{"compound": "rutile TiO2 with 5 Hf for Ti in 8 formula units", "system": "one quasi-random cell, stress-free, space group Imm2, the ideal rutile cell's axes a ≤ b", "method": "PBEsol on r2SCAN+rVV10 geometries", "remark": "not checked against measurements", "mean Born effective charge of O along a [e]": -2.76, "mean Born effective charge of O along b [e]": -2.76, "mean Born effective charge of O along c [e]": -3.32}